## Cd2PI (P41212)
DFT (r2SCAN) results
D_calc: 4.71 g cm⁻³
decomposition energy (negative if stable): 12 meV per atom
E_coh: 2.08 eV/atom

## Tm7S9 (R-3)
DFT (r2SCAN) results
D_calc: 6.80 g cm⁻³
decomposition energy (negative if stable): 28 meV per atom
N(EF): 0.25 per eV per atom

## Ga8Ni9Dy2 (R-3m)
DFT (r2SCAN) results
D_calc: 9.01 g cm⁻³
decomposition energy (negative if stable): -17 meV per atom
N(EF): 0.51 per eV per atom

## Be4SbO7 (F-43m)
DFT (r2SCAN) results
D_calc: 3.98 g cm⁻³
decomposition energy (negative if stable): 49 meV per atom
E_coh: 5.46 eV/atom
N(EF): 0.30 per eV per atom

## Ti4Ge2N7 (R-3m)
r2SCAN+rVV10 results
D_calc: 5.35 g cm⁻³
decomposition energy (negative if stable): 44 meV per atom
E_coh: 6.03 eV/atom
N(EF): 0.25 per eV per atom

## Al2WC2 (P63/mmc)
hybrid DFT (HSE06) results
D_calc: 7.51 g cm⁻³
decomposition energy (negative if stable): 152 meV per atom

## V2O5 (Pnma)
r2SCAN+D4 results
D_calc: 3.44 g cm⁻³
experimental value: V2O5 (rhombic, Pmmn): density 3.357 g/cm³ (291 K)

## NaMgP (P63mc)
DFT (r2SCAN) results
D_calc: 2.21 g cm⁻³
decomposition energy (negative if stable): 107 meV per atom
E_coh: 2.72 eV/atom

## La2BiO2 (I4/mmm)
DFT (PBEsol) results
D_calc: 7.53 g cm⁻³
decomposition energy (negative if stable): -97 meV per atom
N(EF): 0.16 per eV per atom

## PdS2 (R-3m)
r2SCAN+rVV10 results
D_calc: 4.83 g cm⁻³
decomposition energy (negative if stable): 107 meV per atom
E_coh: 3.77 eV/atom
experimental value: PdS2 (Pbca): density 4.91 g/cm³

## PtMnO4 (I41md)
DFT (r2SCAN) results
D_calc: 8.65 g cm⁻³
decomposition energy (negative if stable): 21 meV per atom
E_coh: 4.65 eV/atom

## AlZn3PS3 (Amm2)
DFT (r2SCAN) results
D_calc: 3.68 g cm⁻³
decomposition energy (negative if stable): 4 meV per atom
E_coh: 3.44 eV/atom

## Ni2Pd3 (I4/mmm)
DFT (r2SCAN) results
D_calc: 10.86 g cm⁻³
decomposition energy (negative if stable): 27 meV per atom
E_coh: 4.31 eV/atom
N(EF): 1.05 per eV per atom

## KCsI2 (P4/mmm)
r2SCAN+rVV10 results
D_calc: 3.48 g cm⁻³
decomposition energy (negative if stable): 55 meV per atom
E_coh: 2.84 eV/atom

## Ac2O3 (P-3m1)
DFT (r2SCAN) results
D_calc: 9.09 g cm⁻³
decomposition energy (negative if stable): -464 meV per atom
E_coh: 6.71 eV/atom
experimental value: density 9.19 g/cm³ (hexagonal, 293 K)

## K2N4O3 (P-421m)
r2SCAN+rVV10 results
D_calc: 2.28 g cm⁻³
decomposition energy (negative if stable): 72 meV per atom
E_coh: 4.00 eV/atom

## FeGeSi (Cmce)
DFT (r2SCAN) results
D_calc: 6.55 g cm⁻³
decomposition energy (negative if stable): 183 meV per atom
E_coh: 4.40 eV/atom

## BaSeO3 (R3m)
DFT (r2SCAN) results
D_calc: 5.23 g cm⁻³
decomposition energy (negative if stable): 84 meV per atom
E_coh: 4.60 eV/atom

## LiLuNi2Zn2 (Cmmm)
DFT (r2SCAN) results
D_calc: 8.14 g cm⁻³
decomposition energy (negative if stable): 78 meV per atom
E_coh: 3.30 eV/atom
N(EF): 0.51 per eV per atom

## Pb3Ac5Ge (P63/mcm)
DFT (r2SCAN) results
D_calc: 9.04 g cm⁻³
decomposition energy (negative if stable): 45 meV per atom
E_coh: 4.09 eV/atom
N(EF): 0.81 per eV per atom

## NiCo7Fe8 (P4/mmm)
DFT (r2SCAN) results
D_calc: 8.33 g cm⁻³
decomposition energy (negative if stable): 21 meV per atom
E_coh: 4.88 eV/atom
N(EF): 0.53 per eV per atom

## Au2AgK2 (Immm)
DFT (PBEsol) results
D_calc: 7.20 g cm⁻³
decomposition energy (negative if stable): 0 meV per atom
N(EF): 0.25 per eV per atom

## Al3B5 (R-3m)
DFT (r2SCAN) results
D_calc: 3.04 g cm⁻³
decomposition energy (negative if stable): 172 meV per atom
E_coh: 5.10 eV/atom
N(EF): 0.19 per eV per atom

## SnPdNa2 (F-43m)
r2SCAN+rVV10 results
D_calc: 5.70 g cm⁻³
decomposition energy (negative if stable): 94 meV per atom
E_coh: 2.79 eV/atom
N(EF): 0.43 per eV per atom

## Sb2Se2S (R3m)
r2SCAN+rVV10 results
D_calc: 5.49 g cm⁻³
E_coh: 3.07 eV/atom

## Bi2NiO6 (Pbcn)
DFT (r2SCAN) results
D_calc: 8.56 g cm⁻³
decomposition energy (negative if stable): 73 meV per atom
E_coh: 3.88 eV/atom

## Ge2As2S7 (Pba2)
DFT (r2SCAN) results
D_calc: 2.27 g cm⁻³
E_coh: 3.39 eV/atom

## NiCaO2 (R-3m)
DFT (r2SCAN) results
D_calc: 4.92 g cm⁻³
decomposition energy (negative if stable): 59 meV per atom
E_coh: 5.24 eV/atom

## AlHSe (P42/mmc)
DFT (r2SCAN) results
D_calc: 3.91 g cm⁻³
decomposition energy (negative if stable): 13 meV per atom
E_coh: 3.40 eV/atom

## RuCa4Si (P4/nmm)
DFT (PBEsol) results
D_calc: 2.63 g cm⁻³
N(EF): 1.06 per eV per atom

## Nb2O3F3 (C2/c)
DFT (r2SCAN) results
D_calc: 3.86 g cm⁻³
decomposition energy (negative if stable): -14 meV per atom
E_coh: 6.14 eV/atom
N(EF): 0.30 per eV per atom

## MgCa4S5 (Immm)
DFT (r2SCAN) results
D_calc: 2.60 g cm⁻³
decomposition energy (negative if stable): 28 meV per atom
E_coh: 4.76 eV/atom